Calculated properties

single Mg atom adsorbed on graphene / r2SCAN+rVV10 / shortest interatomic distance to C at the top of the lowest hopping barrier: 3.69 Å / vertical distance above the clean surface's outermost atom at the saddle of the minimum-barrier hop: 3.65 Å / Bader charge at the transition state for the most favourable hop: 0.06 e / absolute Hirshfeld spin moment of the adatom at the saddle point of the easiest hop: 0.00 Bohr magnetons